Computed values

Crystal  Case  Method  Wiberg bond index between Ni and the carboxyl O of the ligand  Wiberg bond index (WBI) for Ni–N(amine)  Ni–O(H2O) WBI
neutral complex [Ni(C<sub>5</sub>H<sub>7</sub>NO<sub>4</sub>)(H<sub>2</sub>O)<sub>3</sub>] in water  octahedral, triplet, ligand bound by 1 amine N and 2 carboxyl O; ligand, in any protonation state: L-glutamate  ωB97M-V/SMD//B3LYP-D4 with no outer waters  0.20  0.23  0.14